Computed values

| compound | space group | system | functional | calculated band gap [eV] |
|---|---|---|---|---|
| Al₅LiIr₆ | Cmmm | +1.5% uniaxial deformation along [001], cell otherwise fixed | DFT-r2SCAN | 0.00 |
| ordered In₀.₂Ga₀.₂Al₀.₆P | R3m | under biaxial strain of +2.4% in the (0001) plane | SCAN | 1.45 |
| AgNaBeSiSe₄ | I-4 | I-4-ordered, unlike-pair fraction 33% | DFT-HSE06 | 1.67 |
| Cd2SnGeP4 | P1 | - | DFT-HSE06 | 0.26 |
| TeAsBr | C2/m | - | DFT (LDA) | 0.30 |
| Nb2TaSiGe5 | C2 | +1.2% biaxial strain in the (001) plane | HSE03+SOC | 0.00 |
| TaLu₂YO₇ | Cmcm | at the lattice parameters of LaLu₂TaO₇ | DFT-HSE06 | 5.00 |
| BeAg2SnTe4 | Ama2 | - | TASK | 0.29 |